{"compound": "RuAl (ruthenium aluminide)", "space_group": "Pm3̄m, No. 221", "system": "random distribution of Rh on the Ru sublattice, concentration 12% on the ruthenium sublattice, 6.1 per 100 sites overall", "method": "DFT-PBEsol", "smallest nearest-neighbour separation between rhodium atoms [angstrom]": 2.95, "smallest separation between any rhodium atom and its nearest ruthenium neighbour [angstrom]": 2.96, "smallest separation between any rhodium atom and its nearest aluminum neighbour [angstrom]": 2.57, "smallest nearest-neighbour separation between ruthenium atoms [angstrom]": 2.96, "smallest separation between any ruthenium atom and its nearest aluminum neighbour [angstrom]": 2.56, "smallest nearest-neighbour separation between aluminum atoms [angstrom]": 2.93}